Computed values

At the r2SCAN+rVV10 shifted to the HSE06 gap level, P1 S4 V1 (P-1, triclinic) shows a refractive index in the long-wavelength limit of 2.54, an electronic part of the relative permittivity (εel) of 6.43, a 589 nm refractive index of 2.70, a long-wavelength birefringence of 0.390, a birefringence at 589 nm of 0.492 and a photon energy hν at the 1 per micron onset of direct absorption of 2.64 eV.
According to r2SCAN+U shifted to the HSE06 gap, B2 Ba1 O6 V1 (R-3, rhombohedral) has a refractive index in the long-wavelength limit of 1.94, an electronic part of the relative permittivity (εel) of 3.78, a 589 nm refractive index of 2.02, a long-wavelength birefringence of 0.166, a birefringence at 589 nm of 0.207 and an Abbe number of 12.